Computed values

At the r2SCAN on HSE06 geometries level, a Co substitutional on Ga (Co_Ga) in hexagonal gallium nitride (charge +1, spin 5/2, about C3v symmetry, nucleus: Co with 4 N at 1.90 to 1.91 Å, part of the defect and with the most spin) shows a net spin on the atom (in its Voronoi cell) of 3.036 electrons.
According to PBEsol on HSE06 geometries, a substitutional Pt atom (Pt_C) in cubic diamond (carbon) (charge -2, spin 1, about C3v symmetry, nucleus: Pt with 7 C at 1.89 to 2.52 Å, part of the defect and with the most spin) (remark: the ground state is unsure) has a net spin on the atom (in its Voronoi cell) of 0.536 electrons.
At the r2SCAN on HSE06 geometries level, Ta on Hf's site next to Y on Zr's site in HfZrO4 (Pc) (polar orthorhombic phase, Hf and Zr in alternate (001) planes, charge +1, spin 1/2, about C1 symmetry, nucleus: Hf with 7 O at 2.09 to 2.26 Å, 2.11 Å from the atom with the most spin) (remark: a lower, rearranged state exists) shows a net spin on the atom (in its Voronoi cell) of -0.011 electrons.
According to DFT-HSE06, F on O's site next to Y on Hf's site in monoclinic HfO2 (P21/c) (charge -1, spin 1/2, on the O site with 3 Hf at a mean 2.08 Å, about C1 symmetry, nucleus: Hf with 6 O at 2.07 to 2.27 Å and 1 F at 2.16 Å, with the most spin) has a net spin on the atom (in its Voronoi cell) of 0.285 electrons, a net s spin on the atom (in its PAW sphere) of 0.002 electrons, a net p spin on the atom (in its PAW sphere) of 0.003 electrons and a net d spin on the atom (in its PAW sphere) of 0.249 electrons.
According to DD-PBE0 on HSE06 geometries, Hg on Si's site in 4H-SiC (P63mc) (4H polytype, charge -1, spin 1/2, on the hexagonal site of Si, about C1 symmetry, nucleus: Si with 4 C at 1.84 to 1.90 Å, 1.84 Å from the atom with the most spin, mean of 2 alike) has a net spin on the atom (in its Voronoi cell) of 0.003 electrons.
At the DFT-HSE06 level, a Pd substitutional on Ti (Pd_Ti) in tetragonal strontium titanate (charge -2, spin 1, about Ci symmetry, nucleus: Ti with 6 O at 1.80 to 2.02 Å, 3.9 Å from the atom with the most spin, mean of 4 alike) (remark: some of the distortion may be the host's own) shows a net spin on the atom (in its Voronoi cell) of 0.024 electrons, a net s spin on the atom (in its PAW sphere) of 0.002 electrons, a net p spin on the atom (in its PAW sphere) of 0.003 electrons and a net d spin on the atom (in its PAW sphere) of 0.025 electrons.
According to r2SCAN on HSE06 geometries, a substitutional Zn atom adjacent to a substitutional Se atom (Zn_Si–Se_Si) in diamond cubic silicon (Fd-3m) (charge +1, spin 1/2, about Cs symmetry, nucleus: Si with 3 Si at 2.32 to 2.35 Å and 1 Zn at 2.40 Å, with the most spin, mean of 2 alike) (remark: probably depends on the cell's size) has a net spin on the atom (in its Voronoi cell) of 0.117 electrons.
According to PBEsol on HSE06 geometries, an Y substitutional on Zr adjacent to a Ta substitutional on Zr (Y_Zr–Ta_Zr) in monoclinic zirconia (charge -1, spin 1/2, about C1 symmetry, nucleus: Ta with 7 O at 2.01 to 2.24 Å, part of the defect and with the most spin) has a net spin on the atom (in its Voronoi cell) of 0.469 electrons.
At the DFT-HSE06 level, a Mg substitutional on Si adjacent to a Hf substitutional on Si (Mg_Si–Hf_Si) in β-silicon nitride (P63/m) (charge -1, spin 1/2, about Cs symmetry, nucleus: Si with 4 N at 1.73 to 1.75 Å, 3.23 Å from the atom with the most spin, mean of 2 alike) shows a net spin on the atom (in its Voronoi cell) of -0.001 electrons and a net p spin on the atom (in its PAW sphere) of -0.001 electrons.
According to r2SCAN on HSE06 geometries, a Ti substitutional on Hf (Ti_Hf) in zircon-type hafnium silicate (charge +1, spin 1/2, about C1 symmetry, nucleus: Hf with 8 O at 2.06 to 2.32 Å, 2.13 Å from the atom with the most spin) has a net spin on the atom (in its Voronoi cell) of -0.012 electrons.
According to DD-PBE0 on HSE06 geometries, a Si substitutional on P (Si_P) in zincblende gallium phosphide (charge 0, spin 1/2, about Cs symmetry, nucleus: P with 4 Ga at 2.36 to 2.39 Å, 3.82 Å from the atom with the most spin, mean of 2 alike) (remark: probably depends on the cell's size; sensitive to the k-mesh) has a net spin on the atom (in its Voronoi cell) of 0.047 electrons.
At the r2SCAN on HSE06 geometries level, Cr in an interstitial position (Cr_i) in diamond-cubic germanium (Fd-3m) (at the measured lattice, charge +1, spin 5/2, about Td symmetry, nucleus: Cr with 10 Ge at 2.57 to 2.86 Å, part of the defect and with the most spin) shows a net spin on the atom (in its Voronoi cell) of 4.085 electrons.